Simulation summary

r2SCAN meta-GGA gives the Mg-Pt-Bi compound Mg₅Pt₂Bi₂ (Cmce, no. 64) an energy width ΔE of the hyperbolic window of 0.00 eV and a mean ε2 over 800–2500 nm (interband only, no Drude term) of 54.
r2SCAN meta-GGA predicts that the Ni-Pd-Pt compound NiPdPt₂ (P4/mmm, no. 123) has an energy width ΔE of the hyperbolic window of 0.00 eV and a mean ε2 over 800–2500 nm (interband only, no Drude term) of 56.
r2SCAN meta-GGA predicts that Nb3W2Mo3 (Immm) has an energy width ΔE of the hyperbolic window of 0.00 eV and a mean ε2 over 800–2500 nm (interband only, no Drude term) of 35.
r2SCAN meta-GGA predicts that CaLaNi4Ge2 (P-6m2) has an energy width ΔE of the hyperbolic window of 0.22 eV and a mean ε2 over 800–2500 nm (interband only, no Drude term) of 21.
r2SCAN meta-GGA gives the Y-Au-Zn-Al compound YAu₂ZnAl₂ (P3̄m1, no. 164) an energy width ΔE of the hyperbolic window of 0.00 eV and a mean ε2 over 800–2500 nm (interband only, no Drude term) of 30.
r2SCAN meta-GGA predicts that Au3Sb (Cmcm) has an energy width ΔE of the hyperbolic window of 0.00 eV and a mean ε2 over 800–2500 nm (interband only, no Drude term) of 50.
r2SCAN meta-GGA gives the Sr-Mg-Ir compound SrMg₃Ir₂ (P6/mmm, no. 191) an energy width ΔE of the hyperbolic window of 0.00 eV and a mean ε2 over 800–2500 nm (interband only, no Drude term) of 27.
r2SCAN meta-GGA gives the W-Al compound WAl₂ (P6₄22, no. 181) an energy width ΔE of the hyperbolic window of 0.00 eV and a mean ε2 over 800–2500 nm (interband only, no Drude term) of 35.
r2SCAN meta-GGA gives Sr₂Pd₄Ga₃Si (strontium palladium gallium silicide) (P4̄m2, no. 115) an energy width ΔE of the hyperbolic window of 0.00 eV and a mean ε2 over 800–2500 nm (interband only, no Drude term) of 42.
r2SCAN meta-GGA predicts that the In-Ga-Sn compound In₃Ga₇Sn₂ (P2/m, no. 10) has an energy width ΔE of the hyperbolic window of 0.00 eV and a mean ε2 over 800–2500 nm (interband only, no Drude term) of 87.
r2SCAN meta-GGA gives the Ba-Cu-Al compound BaCu₃Al₂ (Cmcm, no. 63) an energy width ΔE of the hyperbolic window of 0.00 eV and a mean ε2 over 800–2500 nm (interband only, no Drude term) of 38.
r2SCAN meta-GGA gives the Y-Sc-Pt compound YSc₃Pt₂ (Pmc2₁, no. 26) an energy width ΔE of the hyperbolic window of 0.00 eV and a mean ε2 over 800–2500 nm (interband only, no Drude term) of 27.
r2SCAN meta-GGA predicts that NiPdIn4 (I4/mcm) has an energy width ΔE of the hyperbolic window of 0.00 eV and a mean ε2 over 800–2500 nm (interband only, no Drude term) of 39.
r2SCAN meta-GGA gives the Ca-Zn-In compound Ca₂ZnIn₅ (I4/mmm, no. 139) an energy width ΔE of the hyperbolic window of 0.00 eV and a mean ε2 over 800–2500 nm (interband only, no Drude term) of 59.
r2SCAN meta-GGA predicts that the Yb-Pd-In compound YbPdIn₄ (Cmcm, no. 63) has an energy width ΔE of the hyperbolic window of 0.00 eV and a mean ε2 over 800–2500 nm (interband only, no Drude term) of 50.
r2SCAN meta-GGA gives Sr3YIn4 (P4/mmm) an energy width ΔE of the hyperbolic window of 0.00 eV and a mean ε2 over 800–2500 nm (interband only, no Drude term) of 24.
r2SCAN meta-GGA predicts that the Sr-Ir-In compound SrIrIn₆ (Pmma, no. 51) has an energy width ΔE of the hyperbolic window of 0.00 eV and a mean ε2 over 800–2500 nm (interband only, no Drude term) of 45.
r2SCAN meta-GGA predicts that Sc₆BS₅ (C2/m, no. 12) has an energy width ΔE of the hyperbolic window of 0.00 eV and a mean ε2 over 800–2500 nm (interband only, no Drude term) of 6.0.
r2SCAN meta-GGA gives ZrFe₄B (zirconium iron boride) (P6/mmm, no. 191) an energy width ΔE of the hyperbolic window of 0.00 eV and a mean ε2 over 800–2500 nm (interband only, no Drude term) of 46.
r2SCAN meta-GGA predicts that Pd₈P₂Te (C2/m, no. 12) has an energy width ΔE of the hyperbolic window of 0.00 eV and a mean ε2 over 800–2500 nm (interband only, no Drude term) of 43.
r2SCAN meta-GGA predicts that SrNi₅Sb₃ (strontium nickel antimonide) (Cmcm, no. 63) has an energy width ΔE of the hyperbolic window of 0.00 eV and a mean ε2 over 800–2500 nm (interband only, no Drude term) of 37.
r2SCAN meta-GGA predicts that VMo5 (Cmmm) has an energy width ΔE of the hyperbolic window of 0.00 eV and a mean ε2 over 800–2500 nm (interband only, no Drude term) of 29.
r2SCAN meta-GGA gives the Y-Mg-Al compound YMg₂Al₆ (P6/mmm, no. 191) an energy width ΔE of the hyperbolic window of 0.00 eV and a mean ε2 over 800–2500 nm (interband only, no Drude term) of 47.
r2SCAN+rVV10 predicts that MgIn4Bi2 (Cmmm) has an energy width ΔE of the hyperbolic window of 0.00 eV and a mean ε2 over 800–2500 nm (interband only, no Drude term) of 43.